When tetragonal Mg₂ThSi₂ (P4/mmm) is calculated with r²SCAN, the formation enthalpy is -0.45 eV per atom.